Calculated properties

We ran DFT (PBEsol) on a (110) film of RuAl (about 12 Å thick) and found that its DOS within ~0.2 eV of EF is 0.885 states/eV per atom. When a (101̄0)-cut slab of zirconium(III) nitride (~8 Å thick) is calculated with rev-vdW-DF2, the DOS within ~0.2 eV of EF is 0.389 states/eV per atom. We ran vdW-DF-cx on a sheet of MoReS2Te2 (space group Cm) (1 layer) and found that its DOS within ~0.2 eV of EF is 0.505 states/eV per atom. When the (11-20) surface of MoP (space group P-6m2) (8.1 Å film) is calculated with r2SCAN+SOC, the DOS within ~0.2 eV of EF is 0.846 states/eV per atom. We ran DFT (PBE) on body-centered tetragonal indium metal(001) (t_film = 4.6 Å) (remark: doubtful) and found that its DOS within ~0.2 eV of EF is 0.819 states/eV per atom. We ran WC on BaNi2P2 (space group I4/mmm) and found that its DOS within ~0.2 eV of EF is 0.732 states/eV per atom. We ran DFT (PBEsol) on CsCl-type PdLi(110) (space group #221) (t_film = 4.2 Å) and found that its DOS within ~0.2 eV of EF is 0.473 states/eV per atom. When CdPt₂Sr₂(100) (space group #71) (t_film = 4.5 Å) is calculated with DFT (PBE) (remark: doubtful), the DOS within ~0.2 eV of EF is 0.301 states/eV per atom. When the (001) surface of FeMoSi2 (space group P21) (9.4 Å film) is calculated with DFT (r2SCAN), the DOS within ~0.2 eV of EF is 0.568 states/eV per atom, the spin polarization around the Fermi energy is -20.73 % and the largest single-site spin moment (m_max) is 2.145 μ_B. We ran WC on the (110) surface of TiTaSi4 (space group C2/m) (10.3 Å film) and found that its DOS within ~0.2 eV of EF is 0.461 states/eV per atom. When TaHfN₂(112̄0) (space group #187) (t_film = 9.0 Å) is calculated with DFT (PBEsol), the DOS within ~0.2 eV of EF is 0.486 states/eV per atom. When Ni₃Nb(100) (space group #59) (t_film = 6.3 Å) is calculated with DFT (PBEsol), the DOS within ~0.2 eV of EF is 0.502 states/eV per atom.